{"compound": "tetragonal CaCoSn", "space_group": "#129", "method": "r2SCAN+rVV10", "shear modulus G [GPa]": 33.2, "E-modulus [GPa]": 82.9, "Poisson's ratio": 0.25, "mass density [g/cm3]": 5.30, "K [GPa]": 55.1, "universal anisotropy": 0.59}
{"compound": "tetragonal HfAu4", "space_group": "#87", "method": "r2SCAN meta-GGA", "E_form [eV per atom]": -0.4}
{"compound": "Sr2Pd2Au", "space_group": "Immm", "method": "r2SCAN meta-GGA", "elastic constant C11 [GPa]": 117, "elastic constant C12 [GPa]": 72.7, "elastic constant C13 [GPa]": 32.7, "elastic constant C22 [GPa]": 102, "elastic constant C23 [GPa]": 40.6, "elastic constant C33 [GPa]": 96.0}
{"compound": "orthorhombic Sr3Mg3Ga8", "space_group": "#71", "method": "r2SCAN meta-GGA", "Ga 4s electron count per atom (filled states)": 1.2, "occupied Ga 4s band center relative to the Fermi level [eV]": -6.38, "Ga 4p electron count per atom (filled states)": 2.6, "occupied Ga 4p band center relative to the Fermi level [eV]": -2.75}
{"compound": "Mg3Au4Al2", "space_group": "C2/m", "method": "r2SCAN meta-GGA", "dNN(Au–Al) [Å]": 2.51, "dNN(Mg–Au) [Å]": 2.79}
{"compound": "Ba2Mg5Zn5", "space_group": "Pmmm", "method": "r2SCAN meta-GGA", "elastic constant C44 [GPa]": 20.2, "elastic constant C55 [GPa]": 31.9, "elastic constant C66 [GPa]": 26.6}
{"compound": "monoclinic Cs2NaAsO4", "space_group": "#11", "method": "r2SCAN shifted to the HSE06 gap", "lowest photon energy with direct absorption coefficient α_dir ≥ 1 μm⁻¹ [eV]": 6.29, "calculated energy difference ΔE (absorption onset minus band gap) [eV]": 0.67, "lowest photon energy with direct absorption coefficient α_dir ≥ 10 μm⁻¹ [eV]": 6.85, "optical absorption coefficient for vertical transitions at a wavelength of 589 nm [per μm]": 0.00, "ideal solar conversion efficiency of a 0.5 micron thick PV cell without phonon-assisted absorption [%]": 0.0}
{"compound": "orthorhombic ScMgPd", "space_group": "#63", "method": "r2SCAN meta-GGA", "remark": "metallic, and in good metals electrons carry most of the heat", "bulk/shear modulus ratio": 2.72, "longitudinal sound velocity vL [km s⁻¹]": 5.04, "shear wave velocity [km s⁻¹]": 2.50, "mean sound speed [km s⁻¹]": 2.81, "Debye temperature TD [K]": 314, "minimum phonon thermal conductivity [W/(m·K)]": 0.79}
{"compound": "tetragonal Rh4AuGa3", "space_group": "#123", "method": "r2SCAN meta-GGA", "mean Bader effective charge QB of Rh [e]": -0.43, "mean Bader effective charge QB of Au [e]": -0.34, "mean Bader effective charge QB of Ga [e]": 0.69}
{"compound": "cubic K2UPuO6", "space_group": "#225", "method": "r2SCAN meta-GGA", "n-type DOS effective mass [m0]": 17, "CB effective density of states at 300 K [per cm³]": 1.7e+21, "ΔE to next CB (same spin) [eV]": 0.07, "energy separation to the opposite-spin conduction band minimum [eV]": 0.03, "hole effective mass mh* [m0]": 5.7, "mdh* [m0]": 5.8}
{"compound": "cubic Rh2Zr2O7", "space_group": "#227", "method": "r2SCAN meta-GGA", "E_form [eV per atom]": -2.4}
{"compound": "monoclinic Na2AgF4", "space_group": "#14", "method": "r2SCAN meta-GGA", "shear modulus G [GPa]": 17.0, "E-modulus [GPa]": 45.4, "Poisson's ratio": 0.33, "mass density [g/cm3]": 4.03, "K [GPa]": 43.9, "universal anisotropy": 0.96}
{"compound": "monoclinic C4H14Cl2N2O", "space_group": "#15", "method": "r2SCAN+rVV10", "effective mass of electrons [m0]": 0.75}
{"compound": "monoclinic NiTi2S4", "space_group": "#8", "method": "r2SCAN meta-GGA", "Ni 3d electron count per atom (filled states)": 8.8, "occupied Ni 3d band center relative to the Fermi level [eV]": -2.19, "Ti 3d electron count per atom (filled states)": 2.7, "occupied Ti 3d band center relative to the Fermi level [eV]": -3.51, "S 3p electron count per atom (filled states)": 4.6, "occupied S 3p band center relative to the Fermi level [eV]": -4.27}
{"compound": "triclinic C14H9IN2", "space_group": "#2", "method": "r2SCAN+rVV10", "effective mass of holes at 28° to the bc-plane normal [m0]": 20, "m*h (10° off [110]) [m0]": 40}
{"compound": "monoclinic Ca3Zn4Al7", "space_group": "#12", "method": "r2SCAN meta-GGA", "spectral width of the indefinite-permittivity range [eV]": 0.00, "absorptive part ε2 of the interband dielectric function averaged from 800 to 2500 nm": 47}
{"compound": "tetragonal tin ditelluride", "space_group": "#122", "method": "r2SCAN+rVV10", "dNN(Sn–Te) [Å]": 2.77}
{"compound": "rhombohedral indium triphosphide", "space_group": "#166", "method": "r2SCAN meta-GGA", "Fermi-level density of states [per eV per atom]": 0.10}
{"compound": "tetragonal AgZn8Ga5", "space_group": "#82", "method": "r2SCAN meta-GGA", "spectral width of the indefinite-permittivity range [eV]": 0.00, "absorptive part ε2 of the interband dielectric function averaged from 800 to 2500 nm": 91}
{"compound": "BaPt3GeP", "space_group": "Cmcm", "method": "r2SCAN meta-GGA", "Ba 5p electron count per atom (filled states)": 6.0, "occupied Ba 5p band center relative to the Fermi level [eV]": -13.78, "Pt 5d electron count per atom (filled states)": 9.0, "occupied Pt 5d band center relative to the Fermi level [eV]": -3.58, "Ge 4s electron count per atom (filled states)": 1.5, "occupied Ge 4s band center relative to the Fermi level [eV]": -9.39}
{"compound": "hexagonal Mg2Rh12P7", "space_group": "#174", "method": "r2SCAN meta-GGA", "ε2 at 3 eV excluding the intraband (Drude) term": 16, "ε2 at 5 eV excluding the intraband (Drude) term": 8.4}
{"compound": "orthorhombic MgMnGeO4", "space_group": "#74", "method": "r2SCAN+U shifted to the HSE06 gap", "long-wavelength index of refraction": 1.85, "high-frequency dielectric constant ε∞": 3.43, "refractive index n (λ = 589 nm)": 1.89, "birefringence Δn at long wavelengths": 0.022, "birefringence at 589 nm": 0.026, "lowest photon energy with direct absorption coefficient α_dir ≥ 1 μm⁻¹ [eV]": 3.62}
{"compound": "monoclinic MgIn4Sn", "space_group": "#15", "method": "r2SCAN meta-GGA", "reflectance at a wavelength of 450 nm [%]": 87, "reflectance at a wavelength of 550 nm [%]": 87, "reflectance at a wavelength of 633 nm [%]": 87, "reflectance at a wavelength of 650 nm [%]": 87}
{"compound": "orthorhombic BaSrPdAu", "space_group": "#38", "method": "r2SCAN meta-GGA", "ħω_p (intraband, unscreened) [eV]": 3.58, "smallest principal Drude plasma energy ħω_p [eV]": 3.17, "lowest plasmon energy [eV]": 8.08, "LSPR quality factor −ε′/ε″ (λ = 633 nm)": 0.25, "solar absorptivity of the opaque material [%]": 51, "luminous transmittance T_lum for a 10 nm thin film [%]": 40}